Simulation summary

Within r2SCAN+U, CaMn4O8 (space group P-1) is found to have a shear modulus G of 50 GPa and a Young's modulus of elasticity of 127 GPa.
Within DFT-r2SCAN, Ag3Mn2O4S4Sr4 (space group Ibam) is found to have a shear modulus G of 46 GPa and a Young's modulus of elasticity of 116 GPa.
SrZnV2O7 (space group P21/c) was studied in r2SCAN+U, where its shear modulus G equals 25 GPa and its Young's modulus of elasticity equals 65 GPa.
Within r2SCAN+U, Ag2CuGeO4 (space group C2/m) is found to have a shear modulus G of 38 GPa and a Young's modulus of elasticity of 105 GPa.
Within DFT-r2SCAN, CaOsSi2 (space group P21/m) is found to have a shear modulus G of 57 GPa and a Young's modulus of elasticity of 149 GPa.
Within DFT-r2SCAN, Cr3Ir7 (space group Amm2) is found to have a shear modulus G of 171 GPa and a Young's modulus of elasticity of 425 GPa.
Within DFT-r2SCAN, N5TaTi4 (space group I4/m) is found to have a shear modulus G of 195 GPa and a Young's modulus of elasticity of 482 GPa.
Within DFT-r2SCAN, C31Zr32 (space group Pm-3m) is found to have a shear modulus G of 169 GPa and a Young's modulus of elasticity of 404 GPa.
As3KSn3 (space group Pnma) was studied in r2SCAN+rVV10, where its shear modulus G equals 17 GPa and its Young's modulus of elasticity equals 41 GPa.
CrF7MgSr (space group P21/c) was studied in r2SCAN+U, where its shear modulus G equals 28 GPa and its Young's modulus of elasticity equals 72 GPa.
Mg2SiSe4 (space group Pnma) was studied in r2SCAN+rVV10, where its shear modulus G equals 27 GPa and its Young's modulus of elasticity equals 70 GPa.
FeSc3 (space group Cmcm) was studied in DFT-r2SCAN, where its shear modulus G equals 35 GPa and its Young's modulus of elasticity equals 89 GPa.
Ba3CF7O3Sc (space group Cmcm) was studied in DFT-r2SCAN, where its shear modulus G equals 23 GPa and its Young's modulus of elasticity equals 60 GPa.
Within DFT-r2SCAN, Co2Fe7Lu3 (space group R-3m) is found to have a shear modulus G of 69 GPa and a Young's modulus of elasticity of 175 GPa.
MoPd7 (space group C2/m) was studied in DFT-r2SCAN, where its shear modulus G equals 75 GPa and its Young's modulus of elasticity equals 201 GPa.
Within DFT-r2SCAN, BeNi7 (space group Fm-3m) is found to have a shear modulus G of 101 GPa and a Young's modulus of elasticity of 261 GPa.
Al2NNb3 (space group P4132) was studied in DFT-r2SCAN, where its shear modulus G equals 123 GPa and its Young's modulus of elasticity equals 309 GPa.
Within DFT-r2SCAN, Ba2O18Ru7 (space group P-1) is found to have a shear modulus G of 71 GPa and a Young's modulus of elasticity of 180 GPa.
Pd4Sn3Sr2 (space group Cmce) was studied in DFT-r2SCAN, where its shear modulus G equals 28 GPa and its Young's modulus of elasticity equals 76 GPa.
Ag4Au3Ga (space group I4/mmm) was studied in r2SCAN+rVV10, where its shear modulus G equals 31 GPa and its Young's modulus of elasticity equals 85 GPa.
Within r2SCAN+rVV10, CuNiS2 (space group Cmc21) is found to have a shear modulus G of 19 GPa and a Young's modulus of elasticity of 53 GPa.
Within DFT-PBEsol, BaCuSn2 (space group Cmcm) is found to have a shear modulus G of 30 GPa and a Young's modulus of elasticity of 77 GPa.
AsBaIn (space group Pnma) was studied in r2SCAN+rVV10, where its shear modulus G equals 25 GPa and its Young's modulus of elasticity equals 62 GPa.
Ni3GeS (space group Pmc21) was studied in DFT-PBEsol, where its shear modulus G equals 40 GPa and its Young's modulus of elasticity equals 110 GPa.